According to rev-vdW-DF2, atomic I adsorbed on Co/Si-terminated CoSi(100) has a change in zero-point energy upon adsorption of 0.01 eV, a net Bader charge of the adsorbate of -0.29 e, a change in work function due to adsorption of one adsorbate per 1.17 nm² of 0.13 eV and an ω_max of the adsorbate (harmonic) of 117 1/cm.

According to rev-vdW-DF2, CH₃F adsorbed on NiSi(111) exposing both Ni and Si atoms has a change in zero-point energy upon adsorption of 0.02 eV, a net Bader charge of the adsorbate of -0.04 e, a change in work function due to adsorption of one adsorbate per 1.16 nm² of -0.33 eV and an ω_max of the adsorbate (harmonic) of 3039 1/cm.

At the rev-vdW-DF2 level, the BH₃/Ni(111) adsorption system shows a change in zero-point energy upon adsorption of 0.04 eV, a net Bader charge of the adsorbate of -0.27 e, a change in work function due to adsorption of one adsorbate per 0.85 nm² of -0.15 eV and an ω_max of the adsorbate (harmonic) of 2022 1/cm.

At the rev-vdW-DF2 level, SiH₃F adsorbed at the Ru/Si-terminated (110) face of CsCl-type RuSi (remark: some starts fell apart, so it may be short-lived) shows a change in zero-point energy upon adsorption of -0.01 eV, a net Bader charge of the adsorbate of 0.05 e, a change in work function due to adsorption of one adsorbate per 0.97 nm² of 0.05 eV and an ω_max of the adsorbate (harmonic) of 2169 1/cm.

At the rev-vdW-DF2 level, the Ru(PF₃)₅/Ru(0001) adsorption system shows a change in zero-point energy upon adsorption of 0.01 eV, a net Bader charge of the adsorbate of -0.12 e, a change in work function due to adsorption of one adsorbate per 1.59 nm² of -0.19 eV and an ω_max of the adsorbate (harmonic) of 904 1/cm.

At the rev-vdW-DF2 level, surface-bound SiH₃Cl on silicon-terminated TaSi₂(101̄2) shows a change in zero-point energy upon adsorption of -0.01 eV, a net Bader charge of the adsorbate of -0.62 e, a change in work function due to adsorption of one adsorbate per 1.53 nm² of 0.05 eV and an ω_max of the adsorbate (harmonic) of 2129 1/cm.

At the rev-vdW-DF2 level, Ti(CH₃)Cl₃ adsorbed on Al-terminated γ-TiAl(110) shows a change in zero-point energy upon adsorption of 0.05 eV, a net Bader charge of the adsorbate of -1.76 e, a change in work function due to adsorption of one adsorbate per 1.37 nm² of 0.23 eV and an ω_max of the adsorbate (harmonic) of 3010 1/cm.

At the rev-vdW-DF2 level, Al(CH3)ClI adsorbed on Al-terminated θ-CuAl2(001) shows a change in zero-point energy upon adsorption of 0.01 eV, a change in work function due to adsorption of one adsorbate per 1.46 nm² of 0.24 eV and an ω_max of the adsorbate (harmonic) of 3016 1/cm.

At the rev-vdW-DF2 level, Ni(dmap)2 adsorbed on Ni-terminated δ-Ni2Si(100) (axes b < a < c) (dmap: 1-dimethylamino-2-propoxide) shows a change in zero-point energy upon adsorption of 0 eV, a net Bader charge of the adsorbate of -0.03 e, a change in work function due to adsorption of one adsorbate per 1.57 nm² of -1.65 eV and an ω_max of the adsorbate (harmonic) of 3055 1/cm.

At the rev-vdW-DF2 level, N₂ adsorbed on IrAl(110) exposing both Al and Ir atoms shows a change in zero-point energy upon adsorption of 0.07 eV, a net Bader charge of the adsorbate of -0.23 e, a change in work function due to adsorption of one adsorbate per 1.02 nm² of 0.01 eV and an ω_max of the adsorbate (harmonic) of 2147 1/cm.

According to rev-vdW-DF2, H2O adsorbed on Rh(111) has a change in zero-point energy upon adsorption of 0.07 eV, a net Bader charge of the adsorbate of 0.06 e, a change in work function due to adsorption of one adsorbate per 1.01 nm² of -0.51 eV and an ω_max of the adsorbate (harmonic) of 3628 1/cm.

According to rev-vdW-DF2, HiPr-amd adsorbed on Al/Co-terminated CoAl(110) (HiPr-amd: N,N'-diisopropylacetamidine) (remark: the program warned about an electronic state) has a change in zero-point energy upon adsorption of 0.03 eV, a net Bader charge of the adsorbate of -0.65 e, a change in work function due to adsorption of one adsorbate per 1.6 nm² of -1.12 eV and an ω_max of the adsorbate (harmonic) of 3255 1/cm.

According to rev-vdW-DF2, BH3 adsorbed on Cu(111) has a change in zero-point energy upon adsorption of 0.04 eV, a net Bader charge of the adsorbate of -0.35 e, a change in work function due to adsorption of one adsorbate per 0.9 nm² of -0.01 eV and an ω_max of the adsorbate (harmonic) of 2225 1/cm.

At the rev-vdW-DF2 level, the SiH₂I₂/Mo(111) adsorption system (remark: some starts fell apart, so it may be short-lived) shows a change in zero-point energy upon adsorption of -0.06 eV, a net Bader charge of the adsorbate of -0.24 e, a change in work function due to adsorption of one adsorbate per 1.2 nm² of -0.43 eV and an ω_max of the adsorbate (harmonic) of 2062 1/cm.

According to rev-vdW-DF2, Sc(acac)3 adsorbed on Al/Sc-terminated Al3Sc(111) (acac: acetylacetonate) has a change in zero-point energy upon adsorption of -0.06 eV, a net Bader charge of the adsorbate of -3.21 e, a change in work function due to adsorption of one adsorbate per 2.03 nm² of -1.20 eV and an ω_max of the adsorbate (harmonic) of 3117 1/cm.

According to rev-vdW-DF2, C₂H₂ adsorbed on Ti₅Si₃(0001) exposing both Si and Ti atoms (remark: the program warned about an electronic state) has a change in zero-point energy upon adsorption of 0.07 eV, a net Bader charge of the adsorbate of -1.69 e, a change in work function due to adsorption of one adsorbate per 1.44 nm² of -0.19 eV and an ω_max of the adsorbate (harmonic) of 2996 1/cm.

According to rev-vdW-DF2, surface-bound H₂ on silicon-terminated Mo₅Si₃(110) has a change in zero-point energy upon adsorption of 0.03 eV, a net Bader charge of the adsorbate of -0.01 e, a change in work function due to adsorption of one adsorbate per 1.01 nm² of 0.00 eV and an ω_max of the adsorbate (harmonic) of 4268 1/cm.

At the rev-vdW-DF2 level, atomic F adsorbed on Si-terminated PtSi(011) (axes b < a < c) shows a change in zero-point energy upon adsorption of 0.06 eV, a net Bader charge of the adsorbate of -0.85 e, a change in work function due to adsorption of one adsorbate per 1.58 nm² of 0.12 eV and an ω_max of the adsorbate (harmonic) of 641 1/cm.

According to rev-vdW-DF2, the CH₃Br/TiSi₂(021) adsorption system (C49 phase, Si outermost layer, axes ordered a < c < b) has a change in zero-point energy upon adsorption of 0.01 eV, a net Bader charge of the adsorbate of -0.09 e, a change in work function due to adsorption of one adsorbate per 1.36 nm² of -0.48 eV and an ω_max of the adsorbate (harmonic) of 3104 1/cm.

At the rev-vdW-DF2 level, surface-bound SiFI₃ on silicon-terminated Mo₃Si(110) (remark: some starts fell apart, so it may be short-lived) shows a change in zero-point energy upon adsorption of -0.01 eV, a net Bader charge of the adsorbate of -0.57 e, a change in work function due to adsorption of one adsorbate per 1.35 nm² of 0.24 eV and an ω_max of the adsorbate (harmonic) of 792 1/cm.

At the rev-vdW-DF2 level, CH₃CHCH₂ adsorbed on CoSi₂(110) exposing both Co and Si atoms shows a change in zero-point energy upon adsorption of 0.05 eV, a net Bader charge of the adsorbate of -1.16 e, a change in work function due to adsorption of one adsorbate per 1.21 nm² of -0.32 eV and an ω_max of the adsorbate (harmonic) of 2992 1/cm.

According to rev-vdW-DF2, SiBr₃CH₃ on the Mo/Si-terminated (110) surface of tetragonal MoSi₂ has a change in zero-point energy upon adsorption of 0 eV, a net Bader charge of the adsorbate of -0.76 e, a change in work function due to adsorption of one adsorbate per 1.25 nm² of 0.00 eV and an ω_max of the adsorbate (harmonic) of 3034 1/cm.

According to rev-vdW-DF2, cyclo[CH2CH2CH2CH2CH2] adsorbed on Si-terminated NiSi2(111) has a change in zero-point energy upon adsorption of 0 eV, a net Bader charge of the adsorbate of -0.05 e, a change in work function due to adsorption of one adsorbate per 1.15 nm² of -0.12 eV and an ω_max of the adsorbate (harmonic) of 2995 1/cm.

At the rev-vdW-DF2 level, the AlHF₂/W(110) adsorption system shows a change in zero-point energy upon adsorption of 0.03 eV, a net Bader charge of the adsorbate of -0.33 e, a change in work function due to adsorption of one adsorbate per 1.14 nm² of 0.51 eV and an ω_max of the adsorbate (harmonic) of 1525 1/cm.